Computed values

| Formula | Space group | Case | Functional | Remark | Spin-up minus spin-down p occupation in the atom's PAW sphere [electrons] |
|---|---|---|---|---|---|
| hexagonal La2O3 | P-3m1 | Fe on La's site, charge +2, spin 7/2, about Cs symmetry, nucleus: O with 5 La at 2.64 to 2.78 Å and 3 O at 2.66 to 3.02 Å, 3.28 Å from the atom with the most spin, mean of 2 alike | HSE06 | - | 0.660 |
| m-HfO2 | - | hafnium-site iridium (Ir_Hf), charge +2, spin 3/2, about C1 symmetry, nucleus: O with 1 Ir at 1.95 Å and 3 Hf at 2.28 to 2.57 Å, 1.95 Å from the atom with the most spin | HSE06 | the ground state is unsure | 0.173 |
| HfZrO4 | Pc | aluminum–tungsten complex (Al_Hf–W_Hf), polar orthorhombic phase, Hf and Zr in alternate (001) planes, charge -1, spin 1, about C1 symmetry, nucleus: O with 1 W at 2.06 Å, 1 Hf at 2.13 Å and 1 Zr at 2.14 Å, 2.06 Å from the atom with the most spin | HSE06 | - | 0.017 |
| rutile GeO2 | - | germanium-site gallium (Ga_Ge), charge 0, spin 1/2, about Cs symmetry, nucleus: O with 3 Ge at 1.87 to 1.93 Å, 2.6 Å from the atom with the most spin, mean of 2 alike | HSE06 | - | 0.023 |
| corundum (Al2O3) | - | calcium–zinc complex (Ca_Al–Zn_Al), charge -1, spin 1/2, about C1 symmetry, nucleus: O with 3 Al at 1.85 to 1.97 Å, with the most spin | HSE06 | - | 0.421 |
| GaN | - | sulfur–vacancy complex (S_N–V_Ga), charge -1, spin 1/2, about C1 symmetry, nucleus: N with 3 Ga at 1.93 to 1.94 Å, with the most spin | HSE06 | - | 0.548 |
| monoclinic ZrO2 | - | lanthanum–vacancy complex (La_Zr–V_O), charge 0, spin 1/2, on the O site with 3 Zr at a mean 2.09 Å, about C1 symmetry, nucleus: O with 4 Zr at 2.16 to 2.31 Å, 5.65 Å from the atom with the most spin | HSE06 | - | 0.008 |
| α-quartz SiO2 | P3_221 | hafnium–sulfur complex (Hf_Si–S_O), charge -1, spin 1/2, about C1 symmetry, nucleus: O with 2 Si at 1.60 to 1.64 Å, 3.46 Å from the atom with the most spin | HSE06 | this charge is never the stable one | 0.017 |
| β-Ga2O3 | - | nitrogen–gallium complex (N_O–Ga_i), charge +1, spin 1/2, on the O site with 3 Ga at a mean 1.87 Å, about Cs symmetry, nucleus: O with 4 Ga at 1.95 to 2.06 Å, 1.95 Å from the atom with the most spin, mean of 2 alike | HSE06 | this charge is never the stable one | 0.054 |
| AlN | - | aluminum-site sodium (Na_Al), charge 0, spin 1, about Cs symmetry, nucleus: N with 3 Al at 1.82 to 1.84 Å and 1 Na at 2.20 Å, 3.55 Å from the atom with the most spin | HSE06 | - | 0.046 |